According to r²SCAN, an ordered alloy with Fe substituting for 1 of 8 Al atoms in AlN (aluminum nitride) (space group P6_3mc) (wurtzite phase, neutral Al7FeN8 cell with P3m1 symmetry, sheared on the (10-10) plane in the [-12-10] direction, all other stresses relaxed to zero) has a bond distance r_Al–N (bond with the largest elongation, shear strain 17.5%) of 1.930 Å, a bond distance r_Al–N (bond with the largest elongation, shear strain 21%) of 1.937 Å, a bond distance r_Al–N (bond with the largest elongation, shear strain 22.9%) of 1.941 Å, a bond distance r_Al–N (bond with the largest elongation, shear strain 24.5%) of 1.944 Å, a bond distance r_Al–N (bond with the largest elongation, shear strain 26.2%) of 1.948 Å and a bond distance r_Al–N (bond with the largest elongation, shear strain 28%) of 1.954 Å.